formula  space group  functional  result
AgAl7  P-1  r2SCAN  width of the hyperbolic region 0.00 eV; mean imaginary dielectric constant ε₂ due to interband transitions at wavelengths of 800 to 2500 nm 82
Ir6 Ta1 W1  P4/mmm, #123  r2SCAN  number of electrons in occupied 5d states per Ta atom 3.9; normalized first moment of the occupied Ta 5d projected density of states about EF -4.21 eV; number of electrons in occupied 5d states per W atom 4.8; normalized first moment of the occupied W 5d projected density of states about EF -4.34 eV; number of electrons in occupied 5d states per Ir atom 7.9; normalized first moment of the occupied Ir 5d projected density of states about EF -4.04 eV
Ba1 Cu1 Ga1 Pt1  R3m, #160  r2SCAN  computed band gap with SOC 0.00 eV
Cu1 Er1 Si1  P63/mmc, #194  r2SCAN  real part of the relative permittivity at 633 nm -9.5; absorptive part ε2 of the complex permittivity for 633 nm light 17